Within r2SCAN+rVV10, Ag8Cd4MnSn3Se12S4 (space group Cm) is found to have a site magnetic moment (max.) of 3.59 μB, a μ_0M of 0.04 T, an unsigned degree of spin polarisation at E_F of 96 % and an energetic preference for ferromagnetism over the lowest-lying alternative ordering of 23 meV per magnetic atom.
Within r2SCAN+U, Sr7YCu8O16 (space group I4/mmm) is found to have a site magnetic moment (max.) of 0.44 μB, a μ_0M of 0.00 T and an unsigned degree of spin polarisation at E_F of 0.00 %.
Ti4WIr3 (space group Im-3m) was studied in DFT (r2SCAN) (remark: the magnetic order is undecided), where its site magnetic moment (max.) equals 0.13 μB, its μ_0M equals 0.04 T, its unsigned degree of spin polarisation at E_F equals 16 % and its energetic preference for ferromagnetism over the lowest-lying alternative ordering equals 1 meV per magnetic atom.
Cs2NpO4 (space group I4/mmm) was studied in r2SCAN+U, where its site magnetic moment (max.) equals 0.95 μB, its μ_0M equals 0.00 T and its energetic preference for ferromagnetism over the lowest-lying alternative ordering equals -13 meV per magnetic atom.
Within DFT (r2SCAN), SmYCo4 (space group F-43m) (remark: 4f moments left out) is found to have a site magnetic moment (max.) of 1.45 μB, a μ_0M of 0.49 T, an unsigned degree of spin polarisation at E_F of 80 % and an energetic preference for ferromagnetism over the lowest-lying alternative ordering of 16 meV per magnetic atom.
Ba3CdCr4(PO4)8 (space group P1) was studied in r2SCAN+U (remark: the magnetic order is undecided), where its site magnetic moment (max.) equals 1.82 μB, its μ_0M equals 0.15 T and its energetic preference for ferromagnetism over the lowest-lying alternative ordering equals 0.0 meV per magnetic atom.
Mn3FeAl4 (space group P4/mmm) was studied in DFT (r2SCAN), where its site magnetic moment (max.) equals 3.15 μB, its μ_0M equals 0.06 T, its unsigned degree of spin polarisation at E_F equals 18 % and its energetic preference for ferromagnetism over the lowest-lying alternative ordering equals -40 meV per magnetic atom.
FeAlO3 (space group R-3) was studied in hybrid DFT (HSE06), where its site magnetic moment (max.) equals 3.98 μB, its μ_0M equals 0.00 T and its energetic preference for ferromagnetism over the lowest-lying alternative ordering equals -10 meV per magnetic atom. As measured, FeAlO3 (orthorhombic, Pna21) has a saturation moment per atom of 0.08 μB (powder, approximate, spontaneous magnetization per Fe).
YbNiBi (space group F-43m) was studied in r2SCAN+rVV10, where its site magnetic moment (max.) equals 0.37 μB, its μ_0M equals 0.00 T, its unsigned degree of spin polarisation at E_F equals 0.00 % and its energetic preference for ferromagnetism over the lowest-lying alternative ordering equals -6 meV per magnetic atom.
Within r2SCAN+U+rVV10, ScWO4 (space group P2/c) is found to have a site magnetic moment (max.) of 0.40 μB, a μ_0M of 0.00 T and an energetic preference for ferromagnetism over the lowest-lying alternative ordering of -11.2 meV per magnetic atom.
YFe5B2 (space group P4/mmm) was studied in DFT (r2SCAN) (remark: the magnetic order is undecided), where its site magnetic moment (max.) equals 2.57 μB, its μ_0M equals 0.30 T, its unsigned degree of spin polarisation at E_F equals 12 % and its energetic preference for ferromagnetism over the lowest-lying alternative ordering equals -3 meV per magnetic atom.
MnSc2O4 (space group Fd-3m) was studied in DFT (r2SCAN), where its site magnetic moment (max.) equals 4.06 μB, its μ_0M equals 0.00 T and its energetic preference for ferromagnetism over the lowest-lying alternative ordering equals -9 meV per magnetic atom.